First-principles data

La4ZrN4 [R-3m] / r²SCAN, for the best-conducting or the mean polarisation (remark: above a zero of ε1 at 2.12 eV that is too damped to count) / lowest plasmon energy (best-conducting or mean polarization): 12.44 eV
Ga₂Sb₂Te₅ [P-3m1] / r²SCAN, for the best-conducting or the mean polarisation (remark: above a zero of ε1 at 0.63 eV that is too damped to count) / lowest plasmon energy (best-conducting or mean polarization): 16.40 eV
La₅SiTe₄ [I4/m] / r²SCAN, for the best-conducting or the mean polarisation / lowest plasmon energy (best-conducting or mean polarization): 1.26 eV
Y₂Mn₅Co₁₂ [R3m], wavelength: 633, thickness: 10 / r²SCAN, for the best-conducting or the mean polarisation (remark: above a zero of ε1 at 1.65 eV that is too damped to count) / lowest plasmon energy (best-conducting or mean polarization): 13.31 eV
Mo₉NiSi₆ [I-42m] / r²SCAN, for the best-conducting or the mean polarisation (remark: above a zero of ε1 at 0.28 eV that is too damped to count) / lowest plasmon energy (best-conducting or mean polarization): 22.74 eV
A15 V₃Co / r²SCAN, for the best-conducting or the mean polarisation (remark: above a zero of ε1 at 0.30 eV that is too damped to count) / lowest plasmon energy (best-conducting or mean polarization): 11.14 eV
HfNiBi [F-43m] / r²SCAN, for the best-conducting or the mean polarisation (remark: above a zero of ε1 at 1.24 eV that is too damped to count) / lowest plasmon energy (best-conducting or mean polarization): 14.03 eV
ZrCo₃B₂ [P6/mmm] / r²SCAN+rVV10, for the best-conducting or the mean polarisation (remark: above a zero of ε1 at 2.21 eV that is too damped to count) / lowest plasmon energy (best-conducting or mean polarization): 14.07 eV
Ti3Si2 [P4/mbm] / r²SCAN, for the best-conducting or the mean polarisation (remark: above a zero of ε1 at 0.93 eV that is too damped to count) / lowest plasmon energy (best-conducting or mean polarization): 18.55 eV
CaPd₄Te₂ [P4₂/mnm] / r²SCAN, for the best-conducting or the mean polarisation (remark: above a zero of ε1 at 1.75 eV that is too damped to count) / lowest plasmon energy (best-conducting or mean polarization): 14.36 eV
Ca5CuSi3 [P63/mcm] / r²SCAN, for the best-conducting or the mean polarisation (remark: above a zero of ε1 at 0.92 eV that is too damped to count) / lowest plasmon energy (best-conducting or mean polarization): 12.50 eV
Ti₂NbO₆ [P4₂/mnm] / r²SCAN, for the best-conducting or the mean polarisation / lowest plasmon energy (best-conducting or mean polarization): 1.33 eV
V₅Ge [P4₂/mmc], wavelength: 633, thickness: 10 / r²SCAN, for the best-conducting or the mean polarisation (remark: above a zero of ε1 at 0.71 eV that is too damped to count) / lowest plasmon energy (best-conducting or mean polarization): 20.97 eV
PdGeTe₄ [P2/m] / r²SCAN+rVV10, for the best-conducting or the mean polarisation / lowest plasmon energy (best-conducting or mean polarization): 17.84 eV
Ir₂SnSi [Pmmn] / r²SCAN, for the best-conducting or the mean polarisation (remark: above a zero of ε1 at 1.05 eV that is too damped to count) / lowest plasmon energy (best-conducting or mean polarization): 20.85 eV
Hf4ZnN2 [Cmcm] / r²SCAN+rVV10, for the best-conducting or the mean polarisation (remark: above a zero of ε1 at 1.00 eV that is too damped to count) / lowest plasmon energy (best-conducting or mean polarization): 17.73 eV